{"compound": "Rh(cod)Cp adsorbed on Rh(111) precovered with 5.1 O per nm²", "system": "1.57 nm² cell, cod: 1,5-cyclooctadiene", "method": "RPBE//rev-vdW-DF2", "remark": "the same calculation in rev-vdW-DF2 missed its lab check on clean surfaces", "formation energy (against Rh(cod)Cp(g)) [eV]": 0.35, "shift in adsorption energy vs. the clean surface (positive if weaker) [eV]": 0.16}
{"compound": "CHNH adsorbed on Mo(111)", "method": "rev-vdW-DF2", "remark": "this method missed its lab check", "E_form (ref. CH4(g), NH3(g), H2(g)) [eV]": 0.52}
{"compound": "O adatom on Ru(0001) precovered with 15.7 Si atoms per nm²", "system": "lateral cell area: 1.02 nm²", "method": "rev-vdW-DF2", "remark": "this method missed its lab check on clean surfaces; the layer is metastable", "formation energy referenced to gas-phase H2O and H2 [eV]": -0.60, "shift in adsorption energy vs. the clean surface (positive if weaker) [eV]": 0.03}
{"compound": "CH2 adsorbed on the Si-terminated CoSi2(111) surface pre-covered by 5.4 Cl nm⁻²", "system": "lateral cell area: 1.12 nm²", "method": "rev-vdW-DF2", "remark": "this method missed its lab check on clean surfaces; the surface itself rearranges; the layer rearranges into a lower form than its reference", "formation energy referenced to gas-phase CH4 and H2 [eV]": 0.71, "shift in adsorption energy vs. the clean surface (positive if weaker) [eV]": -0.08}
{"compound": "self-trapped holes (peroxide, charge state +2) in amorphous In-Ga-O (In:Ga = 2:1)", "system": "within a few angstroms of one oxygen site at the valence band top, originally bonded to gallium at 1.88 Å and indium at 2.09 and 2.55 Å, Fermi level at the conduction band bottom, relative to the film without the defect", "method": "DD-PBE0", "remark": "a learned potential made the glass; not checked against measurements, and a related check on crystals missed; one site in one model", "ΔE_f (charge +2) [eV]": 2.97}
{"compound": "Al(CH3CH(CH3)O) adsorbed on Al-terminated Al3Ti(110)", "method": "r2SCAN+rVV10//rev-vdW-DF2", "remark": "the same calculation in rev-vdW-DF2 missed its lab check", "formation energy relative to Al(s), CH4(g), H2O(g) and H2(g) [eV]": 0.88}
{"compound": "interstitial oxygen in low-density amorphous InGaZnO4 (4.75 g/cm³)", "system": "at a site where it rests at charge 0 as a peroxide ion, with O bonded to Ga at 1.90 Å, In at 2.28 Å, and O bonded to Zn at 2.15 Å, In at 2.25 Å, In at 2.26 Å, Fermi level at the conduction band minimum, against ½O2", "method": "HISS", "remark": "a learned potential made the glass; not checked against measurements, and a related check on crystals missed; one site in one model; includes a lasting rearrangement of the glass", "ΔE_f (charge -2) [eV]": -2.07}
{"compound": "CH3N(CH)CH3* on Al/Rh-terminated RhAl(110)", "method": "rev-vdW-DF2", "remark": "this method missed its lab check", "E_form (ref. CH4(g), NH3(g), H2(g)) [eV]": 2.72}
{"compound": "interstitial carbon near the interfaces of SiO2 on the polar basal faces of 4H-SiC", "system": "2.1 Å into the amorphous SiO2 from interface 1, the Si face, (0001), of 4H-SiC against SiO2, bonded to 1 O at charge +2, bonded to 1 H + 1 O + 1 Si at charge -1, Fermi level at the VBM of 4H-SiC, against graphite", "method": "HSE06", "remark": "one site in one model; the defect moves or rebonds away from this site; not checked against measurements", "ΔE_f, charge state 0 [eV]": 2.75, "ΔE_f, charge state -1 [eV]": 6.48}
{"compound": "interstitial H atom near the interface of Al2O3 with Al0.25Ga0.75N(0001)", "system": "5.0 Å into the amorphous Al2O3 from interface 1, the Ga face, (0001), of Al0.25Ga0.75N against Al2O3, bonded to 1 O at charge +1, bonded to 2 Al at charge -1, Fermi level at the VBM of Al0.25Ga0.75N, against H2 molecules", "method": "r2SCAN", "remark": "one site in one model; not checked against measurements", "ΔE_f, charge state +1 [eV]": -1.88}
{"compound": "hydrogen interstitial near the interface between monoclinic HfO2(001) and amorphous SiO2", "system": "2.3 Å into the monoclinic HfO2 from interface 2, bonded to 1 O at charge +1, bonded to 2 Hf at charge -1, Fermi level at the VBM of monoclinic HfO2, against H2 molecules", "method": "HISS", "remark": "one site in one model; not checked against measurements", "ΔE_f, charge state 0 [eV]": 2.78}
{"compound": "CNH2/ScSi(010) (Sc/Si-terminated, axis convention c < a < b)", "method": "RPBE//rev-vdW-DF2", "remark": "the same calculation in rev-vdW-DF2 missed its lab check; the program warned about an electronic state", "E_form (ref. CH4(g), NH3(g), H2(g)) [eV]": 2.48}